| Compound | Symmetry | System | Theory | Mean electron mass [m_e] |
|---|---|---|---|---|
| BN | F-43m | at 4 GPa | DFT-LDA | 0.38 |
| AlGaN2 | Pmc21 | - | GGA-PBE | 0.25 |